First-principles data

ZrO₂:Ce (Pca2₁, Ce on 6.25% of cation sites), (111)-oriented film, ε = 0% (biaxial), one Zr₃₀Ce₂O₆₄ special quasirandom structure, monodomain, x1 along the long cell axis, x3 along P referenced to fluorite; r²SCAN (remark: not checked against measurements); d33,f along the film normal: -3.14 pm/V
polar orthorhombic (Pca21) ZrO2, (101) film at -3% biaxial strain, single domain, axis 1 the long one and 3 along the polarization as counted from fluorite; PBEsol (remark: not checked against measurements); d33,f along the film normal: -7.69 pm/V
Si-doped, O-deficient polar orthorhombic Pca2_1 Hf₀.₅Zr₀.₅O₂ with Si on 6.25% of cation sites and uncompensated vacancies on 1.56% of O sites, zero external stress, one Hf₁₅Zr₁₅Si₂O₆₃ SQS supercell, one domain, index 1 for the long axis and 3 for the polar axis, pointing along P relative to fluorite; HSE06 (remark: not checked against measurements; the polar phase is strongly distorted); d33,f with in-plane substrate clamping, along c: -15.24 pm/V
ZrO₂:Ti (Pca2₁, Ti on 6.25% of cation sites), (001)-oriented film, ε = 0% (biaxial), one Zr₃₀Ti₂O₆₄ special quasirandom structure, monodomain, x1 along the long cell axis, x3 along P referenced to fluorite; PBEsol (remark: not checked against measurements); d33,f along the film normal: -5.72 pm/V